- Sr4HfZrTi2O12 [Pmm2]: PBE0 (remark: doubtful: it includes the strain energy of another functional's geometry) energy relative to the composition-weighted average of Sr2HfTiO6 and Sr2ZrTiO6 in their Amm2 forms 0.034 meV atom⁻¹